α-cristobalite SiO<sub>2</sub>(101) bearing 4.9 Si-H bonds per nm², O atom (bonded to O and Si of the surface) of adsorbed atomic O, adsorbed at a surface density of 0.61 × 10¹⁴ per cm² by PBEsol ΔSCF on r2SCAN+rVV10 geometries (remark: its lab check passed, but had no case like this; at best metastable, as a reacted form is lower; a bond of the surface opens; less sure, as electrons probably drifted into a level that the hole pulls down) -> O 1s BE (vs. E<sub>vac</sub> of the adsorbate-free surface, one-point calibration to experiment) 538.75 eV, E<sub>B</sub>(O 1s) − E<sub>B</sub>(substrate O 1s) 1.04 eV
adsorbate-free Ge(100) with buckled Ge-Ge dimers in a p(2×2) arrangement, O atom (bonded to C, and to Ge of the surface; accepting an H bond from O) of intact adsorbed hexafluoroacetylacetone (enol), adsorbed at a surface density of 0.78 × 10¹⁴ per cm² by PBEsol ΔSCF on r2SCAN+rVV10 geometries (remark: its lab check passed, but had no case like this) -> O 1s BE (vs. E<sub>vac</sub> of the adsorbate-free surface, one-point calibration to experiment) 536.55 eV